DFT results

| formula | symmetry | method | result |
|---|---|---|---|
| CeCuAs2 | P4/nmm | PBE | calculated density 7.43 g cm⁻³; decomposition energy ΔEd (compound minus competing phases) -40 meV atom⁻¹; cohesive energy 4.29 eV atom⁻¹; density of states at the Fermi level 1.31 per eV per atom |
| Co3P2Re | Pmn2_1 | r2SCAN | maximum local magnetic moment 1.60 Bohr magnetons; magnetisation μ0M 0.00 T; abs((N_↑ − N_↓)/(N_↑ + N_↓)) at EF 0.0 %; energy of the lowest non-ferromagnetic order relative to the ferromagnetic state -12.2 meV per magnetic atom |
| Al3CoSc3Si2 | P-62m | r2SCAN | total magnetic moment per atom 0.00 μB per atom |
| CaPrCoO4 | I4mm | r2SCAN+U | atomic volume 11.9 Å³ per atom |
| AuI4KO12 | P1 | r2SCAN | electronic dielectric permittivity εel (r2SCAN meta-GGA) 3.93 |
| Ca2Cl3F | P42/mcm | r2SCAN+rVV10 | atomic volume 21.8 Å³ per atom |
| AgSbS2 (silver antimony sulfide) | Cc | r2SCAN | total magnetic moment per atom 0.00 μB per atom |
| BiNaTe2 | R-3m | HSE06 with spin-orbit coupling | computed band gap 0.74 eV |